{"compound": "trigonal ordered Cs1.5Na0.5BeF4", "space_group": "P-3m1", "method": "r²SCAN", "density [g/cm³]": 4.10, "energy above competing phases [meV/atom]": 5, "cohesive energy [eV/atom]": 4.56}
{"compound": "orthorhombic K2Ag2SiS4", "space_group": "Fddd", "method": "r²SCAN+rVV10", "density [g/cm³]": 3.50, "energy above competing phases [meV/atom]": -2, "cohesive energy [eV/atom]": 3.73}
{"compound": "Fr2IBr5", "space_group": "Fmmm", "method": "r²SCAN+rVV10", "net moment [μB per atom]": 0.00}
{"compound": "monoclinic AuSBr7", "space_group": "Cm", "method": "r²SCAN+rVV10", "density [g/cm³]": 4.48, "energy above competing phases [meV/atom]": 31, "cohesive energy [eV/atom]": 1.99}
{"compound": "orthorhombic Cu2GaSe2I", "space_group": "Cmc2_1", "method": "r²SCAN+rVV10", "volume [Å³ per atom]": 23.1}
{"compound": "monoclinic Y2OCl4", "space_group": "P2_1/m", "method": "r²SCAN+rVV10", "volume [Å³ per atom]": 21.1}
{"compound": "tetragonal SiS2", "experiment": "SiS2 (orthorhombic, Ibam): density 2.02 g/cm³", "method": "rev-vdW-DF2", "density [g/cm³]": 2.35, "energy above competing phases [meV/atom]": -408}
{"compound": "monoclinic CsCr2F6", "space_group": "C2", "method": "r²SCAN+U", "largest atomic moment [μB]": 3.09, "magnetisation [T]": 0.00, "lead of parallel spins over the best other order [meV per magnetic atom]": -4}